Calculated properties

Crystal & Symmetry & Case & Functional & Remark & Result \\
\hline
reaction between surface-bound TiI4 and Si that leaves TiI3 and SiI adsorbed on a Ti5Si3(0001) surface terminated by both silicon and titanium & - & - & optB88-vdW//rev-vdW-DF2 & this method puts whole depositions too far uphill; the program warned about an electronic state & energy of reaction with all species adsorbed separately -0.76 eV \\
the gas-phase dissociation Se(NEt2)(OH) → Se(NEt2) + OH & - & - & B2GP-PLYP-D3(BJ)//ωB97X-D3(BJ) & not checked against measurements & bond cleavage energy at 0 K 2.49 eV \\
unmodified aluminum (111) & - & ordered monolayer of the amine C8H19N (R-NH2 → RNH2*, R = octyl), 4.15 molecules/nm², 2 per cell & rev-vdW-DF2 & not checked against measurements & φ (uncoated substrate) 4.23 eV \\
ScAl & Pm-3m & free-standing 0.64 nm diameter [110] nanowire, 8 atoms per repeat, as Al4Sc4, 300 K, current along the wire & r²SCAN & not checked against measurements; magnetic here, unlike the bulk, perhaps spuriously; another spin state competes & ballistic conductance 2.27 G₀; ballistic conductance per unit area 0.547 ×10¹⁵ S/m²; Sharvin conductance per unit area relative to the bulk value 1.42; ratio of electrical conductivity to that of the bulk for a common constant relaxation time 1.24; majority-spin fraction of the ballistic conductance 31 % \\
Br-for-H exchanged 4H-SiC(0001) (6.1 per nm²) starting from one H on every top Si & - & cell area 0.98 nm² & r2SCAN+rVV10 & from a provisional projection; on the hexagonally stacked one of this polytype's two terraces & mean ICOHP of the intact Si–C back bonds before modification, for surface Si bonded to 1 Br of the added atoms -7.02 eV; avg. ICOHP (Si–C back bonds, intact), after modification, surface Si bound to 1 added Br -7.11 eV \\
breaking of the silicon–silicon bond in SiF3-SiF3 (a molecular model of silicon) by the HF2⁻ ion in water & - & extra explicit waters: 3, etchant: 1 M, mechanism: associative & ωB97M-V/C-PCM//B3LYP-D4 & this method missed its lab check; in ωB97M-V/SMD it lies below a neighboring minimum, so is no barrier from that side & ΔG(TS4) vs. separated reactants (2 H transfers, 25 °C) -52.7 kJ mol⁻¹ \\
platinum interstitial in amorphous Al2O3 & - & Fermi energy at midgap & r2SCAN+rVV10 on r2SCAN geometries & not checked against measurements; a learned potential made the glass & energetically favoured charge state 0.00 e \\
α-cristobalite SiO2(101) with 4.9 single silanols per nm² & - & band of the Si-O stretch of OH bonded to Hf and Si (mixed with the C-C stretch of CH3 bonded to C; one mode per cell) at the reacting site after the step O-H* + Hf(OiPr)4 → O-Hf(OiPr)3* + iPrOH, 1.6 nm² cell & GGA-PBEsol & such values missed their lab check in r2SCAN+rVV10; another conformer than in r2SCAN+rVV10; the product may have lower forms & vibrational frequency in the harmonic approximation 858 1/cm \\
a-In–Ga–Zn–O with cation ratio In:Ga:Zn = 5:1:6 & - & Ga atom (bonded to 4 O; 3.13 Å from the defect) at interstitial H (charge -1; as H on metal; nearest metals In at 1.9 Å, In at 2.1 Å, Zn at 2.7 Å, Zn at 2.9 Å and In at 3.1 Å) & HSE06 on r2SCAN geometries & such values missed their lab check; a learned potential made the glass; usually not the lowest form at this charge; the sign means little, as η is near 1 & ⁷¹Ga QCC (C_Q) 11.2 MHz \\
a-In–Ga–Zn–O with cation ratio In:Ga:Zn = 2:3:1 & - & In atom (with a share of the trapped electrons; neighbours O at 2.12, 2.12, 2.13 and 2.16 Å; nearest metal Ga at 3.07 Å; 2.04 Å from the defect) at an O vacancy (charge 0; the missing O was bonded to 2 In and 2 Ga; nearest metals Ga at 1.6 Å, In at 2.0 Å, In at 2.2 Å, Ga at 2.2 Å and Zn at 3.5 Å) & HSE06 on r2SCAN geometries & such values missed their lab check, which had only other elements; a learned potential made the glass & QCC C_Q for In-115 -170 MHz; asymmetry parameter η of the electric field gradient tensor 0.61 \\
a-In–Ga–Zn–O with cation ratio In:Ga:Zn = 1:1:2 & - & Ga atom (bonded to 4 O; 3.70 Å from the defect) at an O vacancy with one H 4.8 Å away (charge -1; as H on metal; the missing O was bonded to 1 In and 2 Zn; the metals nearest to the vacant site are In at 1.4 Å, Zn at 2.0 Å, Zn at 2.5 Å, Zn at 3.1 Å and Zn at 3.3 Å) & HSE06 on r2SCAN geometries & such values missed their lab check; a learned potential made the glass; metals trap two of the electrons, and in HSE06 such forms are almost never as stable as charge +1 & ⁷¹Ga QCC (C_Q) 32.7 MHz \\
Sr-substituted polar orthorhombic Hf0.5Zr0.5O2 with Sr on 3.12% of cation sites, having compensating vacancies on 1.56% and uncompensated vacancies on 1.56% of its O sites & - & fully relaxed, one Zr16Hf15SrO62 special quasirandom structure (SQS), single-domain, x_1 along the long axis and x_3 along P, with P referenced to fluorite & HSE & not checked against measurements & piezoelectric charge coefficient (d33) -1.0 pm/V; piezoelectric charge coefficient (d31) -1.6 pm/V; piezoelectric charge coefficient (d32) -1.8 pm/V; piezoelectric charge coefficient (d15) 2.3 pm/V; piezoelectric charge coefficient (d24) 8.6 pm/V; effective piezoelectric coefficient d33,f of a clamped film along c -2.01 pm/V \\
gaseous Hguan & - & name: N,N'-diisopropyl-N'',N''-dimethylguanidine & binary-encounter-Bethe (BEB) theory on G0W0 levels//ωB97X-D3(BJ) & not checked against measurements & total ionization cross section at an incident electron energy of 70 eV 33.0 Å²; total ionization cross section at an incident electron energy of 100 eV 32.1 Å²; total ionization cross section at an incident electron energy of 200 eV 25.5 Å²; total ionization cross section at an incident electron energy of 500 eV 14.9 Å²; total ionization cross section at an incident electron energy of 1000 eV 9.03 Å² \\
ordered AlSb0.5As0.5 & P-4m2, No. 115 & H at an interstitial site, ordered alloy, elemental reference states for all atomic chemical potentials & HSE & a lower state may be missing; not checked against measurements & formation energy ΔEf with the Fermi level at the center of the bandgap 1.11 eV; energetically most favorable charge state, Fermi level halfway between VBM and CBM -1 e; formation energy in the +1 charge state with the Fermi level at the valence band maximum 0.59 eV; formation energy in the -1 charge state with the Fermi level at the valence band maximum 1.79 eV \\
the gas-phase protolysis Rh(EtCp)(cod) + N2H4 → Rh(NH2NH)(cod) + EtCpH & - & EtCpH: 1-ethylcyclopentadiene, cod: 1,5-cyclooctadiene & r2SCAN-D4//ωB97X-D3(BJ) & the same calculation in ωB97M-V missed its lab check on transition metals' reaction enthalpies & ΔHr(T = 298 K) 117.3 kJ mol⁻¹ \\
reaction Co(iPr-amd)2(g) + 2 SiH3Cl(g) → CoSi2(s) + 4 CH3CCH(g) + 2 CH3CN(g) + 8 H2(g) + N2(g) + 2 HCl(g) & - & iPr-amd: N,N'-diisopropylacetamidinate & ωB97M(2) with measured sublimation enthalpies and rev-vdW-DF2's formation energy of the solid & the same calculation in ωB97M-V missed its lab check & enthalpy of reaction at 298 K 10.71 eV \\
AlH(CH3)2 on Al/Sc-terminated Al3Sc(111) with 8.6 preadsorbed CH3 per nm² & - & A = 1.16 nm² & rev-vdW-DF2 & this method missed its lab check on clean surfaces & adsorbate binding energy (negative = attractive) -0.58 eV \\
fluorinated (0001)-oriented alpha-phase Al2O3, fluorine areal density 10.2×10¹⁴ cm⁻² & - & reaction Al(NH2)* + 2 F* → Al vacancy + AlF2(NH2)(g) at a top Al atom (originally bonded to 3 F and 3 O), on a reconstructed surface, cell area 1.37 nm² & HSE06-D3(BJ)//r2SCAN+rVV10 & not checked against measurements; the surface has many rebuilt forms, and lower ones may exist & etch product desorption energy 5.46 eV \\
gaseous B(CF3) & - & name: (trifluoromethyl)boron & binary-encounter-Bethe (BEB) theory on G0W0 levels//ωB97X-D3(BJ) & not checked against measurements & total ionization cross section at an incident electron energy of 12 eV 0.172 Å²; total ionization cross section at an incident electron energy of 15 eV 0.508 Å²; total ionization cross section at an incident electron energy of 20 eV 1.40 Å²; total ionization cross section at an incident electron energy of 30 eV 3.43 Å²; total ionization cross section at an incident electron energy of 50 eV 5.60 Å²; total ionization cross section at an incident electron energy of 70 eV 6.46 Å² \\
thermal (non-plasma) ALD of Ni on Ni(111), a Ni(CH2CHCH2)Cp half-cycle followed by a NH3 half-cycle & - & doses: 10 Pa for 2 s then 100 Pa for 10 s, with 5 s purges & a mean-field microkinetic model on optB88-vdW//rev-vdW-DF2 (worse than guessing on published processes) & this model missed its lab check; the model has no sink for the precursor's carbon, so any that stays limits growth; saturation is unsure, as dense layers rebuild the surface; self-limited growth & net per-cycle Ni growth at 400 °C 2.2 atoms/nm² \\
dissociation of adsorbed CH3CH2OH into adsorbed CH2CH2OH and H on Cl-precovered Ir(111) (7.8 Cl atoms per nm²) & - & A = 1.03 nm² & harmonic transition-state theory on RPBE//rev-vdW-DF2 & the layer rearranges into a higher form than its reference, and a lower one may exist; the barrier may be too high, as the path starts above the reactants' lowest state; the search may have missed a lower arrangement of the layer; the reactant is unbound in this method, so this means little & decadic logarithm of the forward rate coefficient in s⁻¹ at 200 °C -7.5; decadic logarithm of the forward rate coefficient in s⁻¹ at 300 °C -4.2; decadic logarithm of the forward rate coefficient in s⁻¹ at 400 °C -1.9 \\
non-crystalline In-Zn oxide of metal composition In:Zn = 1:3 & - & Zn atom (bonded to 4 O; 3.62 Å from the defect) at an O vacancy (charge 0; the missing O was bonded to 2 In and 2 Zn; nearest metals In at 1.5 Å, In at 2.0 Å, Zn at 2.5 Å, Zn at 2.9 Å and Zn at 3.0 Å) & HSE06 on r2SCAN geometries & such values missed their lab check; a learned potential made the glass; includes a lasting rearrangement of the glass & ⁶⁷Zn quadrupole coupling constant (C_Q) -11.5 MHz \\
Mo(CH2CHCH2)3(CH2CHCH)(a) → Mo(CH2CHCH2)3(a) + CH2CHCH(a) on oxygen-precovered molybdenum (110) at 9.1 O nm⁻² & - & A = 1.75 nm² & harmonic transition-state theory on r2SCAN+rVV10//rev-vdW-DF2 & the same calculation in rev-vdW-DF2 missed its lab check on clean surfaces' barriers & decadic logarithm of the forward rate coefficient in s⁻¹ at 200 °C 9.2; decadic logarithm of the forward rate coefficient in s⁻¹ at 300 °C 10.0; decadic logarithm of the forward rate coefficient in s⁻¹ at 400 °C 10.6; common logarithm of the rate constant of the back reaction in s⁻¹ per site, at 300 °C and unit coverages 0.8 \\
Si2H6 adsorbed on bare wurtzite-phase ZnO(10-10) & - & adsorbed without dissociation, 0.75/nm² & RPBE-D3//r2SCAN+rVV10 & not checked against measurements; at best metastable, as a reacted form is lower in r2SCAN+rVV10 & electronic adsorption energy ΔE_ads, exothermic negative -0.84 eV \\